Calculated properties

formula  space group  method  remark  result
cesium vanadium bromide (Cs3V2Br9)  P63/mmc  HSE06  -  theoretical minimum direct band gap 2.43 eV
C18H22CuN4O8S2  P-1  HSE06  -  theoretical minimum direct band gap 2.64 eV
C3H6N2O  I41/a  HSE06  -  theoretical minimum direct band gap 6.64 eV; theoretical Eg^SOC 6.56 eV
NdBO3 (neodymium orthoborate)  P-1  HSE06  4f levels left out  theoretical minimum direct band gap 6.97 eV
C5H5Br2N  Pca21  HSE06  -  theoretical minimum direct band gap 3.59 eV; theoretical Eg^SOC 3.51 eV
sodium magnesium gallium sulfide (NaMg2GaS4)  I-42m  HSE06  -  theoretical minimum direct band gap 4.18 eV; theoretical Eg^SOC 4.17 eV
C8H20N2O2S  C2/c  HSE06  -  theoretical minimum direct band gap 6.92 eV; theoretical Eg^SOC 6.92 eV
C7H17Cl3NOTa  P-1  HSE06  -  theoretical minimum direct band gap 4.28 eV; theoretical Eg^SOC 4.19 eV; theoretical SOC-corrected minimum direct gap 4.24 eV